B4 zinc oxide, oxygen-site bromine, charge state +1, free-carrier scattering neglected, defect concentration 1 × 10²⁰ cm⁻³, directionally averaged
functional: PBEsol (partly with r2SCAN force constants) + T-matrix and Boltzmann transport
remark: the same calculation in r2SCAN missed its lab check on dopants that give free carriers; the defect's scattering is probably a little low
κph at 300 K for a 20 nm phonon-boundary scattering length: 8.32 W/(m·K)
κph at 300 K for a 100 nm phonon-boundary scattering length: 14.3 W/(m·K)
κph at 300 K for a 1000 nm phonon-boundary scattering length: 21.2 W/(m·K)